Simulation summary

interstitial O in a stack of monoclinic HfO2(010) between TiN(001) electrodes, 2.1 Å from the electrode's outer plane at interface 1, 9.4×10¹³ per cm²; LAK (remark: one site in one model; the defect moves or rebonds away from this site; includes another atom's leaving its site); number of Bader electrons that the electrode gains from the defect: -0.93; Bader charge of the O atom: -1.35 e